DFT results

He trapped at a vacancy of Al in trinickel aluminide (Ni3Al) (Pm-3m) (He next to 12 Ni) was studied in PBEsol on rescaled r2SCAN geometries (remark: not checked against measurements; run without spin, though r2SCAN would give the crystal moments), where its binding energy of interstitial helium to the vacancy excluding ZPE (positive for attraction) equals 2.56 eV and its trapping energy of interstitial helium at the vacancy (positive if trapping is favourable, including r2SCAN zero-point energy) equals 2.54 eV.